{"compound": "Sr2ZnO2(SeO4)", "space_group": "No. 19", "method": "r2SCAN meta-GGA", "formation energy [eV/atom]": -1.98}
{"compound": "MgSnN2", "space_group": "Pna21", "method": "HSEsol", "formation energy [eV/atom]": -0.45}
{"compound": "HfMo", "space_group": "No. 221", "method": "r2SCAN meta-GGA", "formation energy [eV/atom]": 0.06}
{"compound": "Na3FeAs2", "space_group": "No. 72", "method": "r2SCANh", "formation energy [eV/atom]": -0.50}
{"compound": "Zn3GeO5", "space_group": "No. 31", "method": "r2SCAN meta-GGA", "formation energy [eV/atom]": -1.70}
{"compound": "As2O3", "space_group": "R3m", "method": "HSE06+D3", "formation energy [eV/atom]": -1.11, "experiment": "As2O3 (phase not stated): formation enthalpy -157 kcal/mol (298 K)"}
{"compound": "ordered CdTe0.25Se0.75", "space_group": "No. 8", "method": "r2SCAN+rVV10", "formation energy [eV/atom]": -0.66}
{"compound": "ScZr3N5", "space_group": "No. 8", "system": "spin-unpolarized", "method": "r2SCAN meta-GGA", "formation energy [eV/atom]": -1.86}
{"compound": "YCuTe2", "space_group": "No. 166", "method": "r2SCAN+rVV10", "formation energy [eV/atom]": -0.88}
{"compound": "La2ZnNiS5", "space_group": "I4/mmm", "method": "r2SCAN+rVV10", "formation energy [eV/atom]": -1.50}
{"compound": "Sn2Nb2O5", "space_group": "Pma2", "method": "r2SCAN+rVV10", "formation energy [eV/atom]": -2.07}
{"compound": "Pd2O(SO4)", "space_group": "No. 12", "method": "r2SCAN+rVV10", "formation energy [eV/atom]": -0.96}
{"compound": "Mn2Ti3N5", "space_group": "No. 166", "method": "r2SCAN+U", "formation energy [eV/atom]": -1.17}
{"compound": "ZnScInSe4", "space_group": "No. 160", "method": "r2SCAN+rVV10", "formation energy [eV/atom]": -1.12}
{"compound": "GeW2O6", "space_group": "No. 14", "method": "r2SCAN meta-GGA", "formation energy [eV/atom]": -1.98}
{"compound": "Bi2ZrSnS6", "space_group": "No. 11", "method": "r2SCAN+rVV10", "formation energy [eV/atom]": -0.85}